First-principles data

Calculations on the reaction O-H* + Hf(NMe2)4 → O-Hf(NMe2)3* + HNMe2 (Hf(NMe2)4 = tetrakis(dimethylamido)hafnium) at a full inhibitor layer of (dimethylamino)dimethyl(3,3,3-trifluoropropyl)silane (bound by SiMe2(C2H4CF3)(NMe2) + H* → SiC5H10F3* + C2H7N; 1.7 per nm²) on amorphous HfO<sub>2</sub> film surface with an areal OH density of 6.7/nm² (at a gas pressure of 10 Pa, in a 1.19 nm² simulation cell) with transition-state theory on HSE06-D3(BJ)//r2SCAN+rVV10 (remark: not checked against measurements; a surface atom is drawn up, over an unknown barrier; from a constrained structure, not a true saddle; one patch of a glass that a learned potential made; the top may be a constrained point on the way into the layer; with estimated vibrations) yield a log10 of the net rate per site in s⁻¹, ignoring competing reactions (150 °C) of -10.7, a log10 of the net rate per site in s⁻¹, ignoring competing reactions (250 °C) of -9.8 and a log10 of the net rate per site in s⁻¹, ignoring competing reactions (350 °C) of -9.2.